DFT results

* Ge3SnSe2Te2 (P4mm, no. 99), uniaxial strain ε = -0.8% along [110]: HSE06 calculated band-gap energy 0.5 eV
* PdSiSe (Pca21): SCAN calculated band-gap energy 0.3 eV
* PbCdSSe (R-3m, no. 166): r2SCAN calculated band-gap energy 0.8 eV
* C12H8Br2AuN4 (P-1, no. 2), P = 10 GPa: r2SCAN+D3(BJ) calculated band-gap energy 0.0 eV
* RbTiSe2 (C2/c, no. 15): r2SCAN calculated band-gap energy 0.9 eV
* C6H6N4O2 (P-1, no. 2), P = 2 GPa: HSE06+D3 calculated band-gap energy 3.8 eV
* tin carbide (SnC) (P63mc, no. 186): optB88-vdW calculated band-gap energy 1.2 eV
* Ti5WV4 (P4/mmm, no. 123), P = 4 GPa: optB86b-vdW calculated band-gap energy 0.0 eV
* RbKAs6 (I422): HSE06 calculated band-gap energy 0.0 eV
* ZrGeSi2O8 (Pm, no. 6): evGW0@PBEsol calculated band-gap energy 3.9 eV
* HgZn3S4 (P3m1, no. 156): GW (G₀W₀@r2SCAN) calculated band-gap energy 1.9 eV
* Cu2ZnSnS4 (Pmn21): M08-HX calculated band-gap energy 4.3 eV